Calculated properties

compound, symmetry, system, functional, remark, result
Cu5SnGe, P4/mmm, -, PET-OMat-S (machine-learned potential), -, isotropic shear modulus μ (Hill approximation) 30.42 GPa; Young's modulus (Voigt–Reuss–Hill average) 83.25 GPa; stiffness matrix element C11 164.8 GPa; stiffness matrix element C12 60.11 GPa; stiffness matrix element C13 89.59 GPa; stiffness matrix element C33 140.0 GPa
SnIn2SrO6, R-3, -, r²SCAN, -, V/N 16 Å³ per atom
Nb7Ge, I4/mmm, +3% uniaxial strain along [110], r²SCAN, -, cell length a 4.691 Å; lattice parameter c 12.94 Å; calculated density 8.440 g/cm³; average nearest-neighbor distance 2.843 Å; smallest first-neighbour distance of germanium 2.858 Å; largest Ge–ligand distance in the first coordination shell 2.858 Å
AuFe4GeC2, P-6m2, -, GGA-PBEsol, -, V/N 11 Å³ per atom
Ir2LaAsSi, I4mm, -, GGA-PBEsol, -, K0 160 GPa
Cu6Pt, R-3, -, HSE, -, lowest optical phonon frequency at Γ (imaginary shown as negative) 111.6 cm⁻¹
SnZnAu2Sr, C2, -, r²SCAN, -, V/N 23 Å³ per atom
SnMgCs2P2, P-4m2, -, PET-OMat-S (machine-learned potential), without LO-TO splitting, ω_max(Γ) 245 cm⁻¹
RhC6N6H3, P-31m, -, MGGAC, doubtful, electron band mass 2.11 m_e
ordered Rb0.5NaLi1.5P, R-3m, -, GGA-PBEsol, -, directionally averaged hole effective mass (harmonic mean) 0.784 m_e; isotropic shear modulus μ (Hill approximation) 13.39 GPa; Young's modulus (Voigt–Reuss–Hill average) 33.47 GPa; stiffness matrix element C11 32.76 GPa; stiffness matrix element C12 14.42 GPa
C2H6Hg, P21/c, -, HSE06+D3(BJ), -, calculated energy gap 5.4 eV
CoNi6Si7, P4/mmm, -, MS-PBEl, -, average DOS within approximately ±0.4 eV of the Fermi level 0.350 states/eV per atom
Cu4Ag3Pt, Pmm2, -, GGA-PBEsol, -, V/N 14 Å³ per atom
MgSrO4, C2, +1% biaxial strain in the (100) plane, GGA-PBEsol, -, calculated lowest direct band-gap energy E_dir 3.321 eV
C20H13Br2P, P-1, -, optB86b-vdW, -, calculated lowest direct band-gap energy E_dir 2.948 eV
ordered Cs0.5K0.5HBr2, I422, -, HSE, -, formation enthalpy -1.1 eV atom⁻¹
NbRh5, Cmmm, -1.6% biaxial strain in the (010) plane, GGA-PBEsol, -, average DOS within approximately ±0.2 eV of the Fermi level 0.818 states/eV per atom; total energy per atom referenced to zero strain 11.12 meV atom⁻¹; mean biaxial stress (tension positive) -7.790 GPa
HgMg5S4Se2, P3m1, -, LAK, -, strong optical absorption onset E_onset at 10 μm⁻¹ 3.834 eV; optical reflectance for 589 nm light 15.62 %; n at 589 nm 2.278; extinction coefficient at 589 nm 0.232; n at 193 nm 2.924; extinction coefficient at 193 nm 1.266
Mg8SSe7, P3m1, -, HSE, -, electron band mass 0.22 m_e
Al2Ga4P3As3, Pm, -, GGA-PBEsol, doubtful, electron band mass 0.17 m_e
W2Co4CuNi, P4/nmm, on the lattice of W2Rh4CuNi, r²SCAN, -, net magnetization 0.7 Bohr magnetons per atom
Zn8Ag2AuCu3, Pm, at 2.5 GPa, r²SCAN, doubtful: the cell's symmetry or starting geometry may have kept it from a lower structure, V/N 14 Å³ per atom
HfPtVS6, P312, -, r²SCAN+rVV10, -, net magnetization 0.1 Bohr magnetons per atom
Pt3S3Se2Te, P3m1, -, LDA, -, average DOS within approximately ±0.2 eV of the Fermi level 0.591 states/eV per atom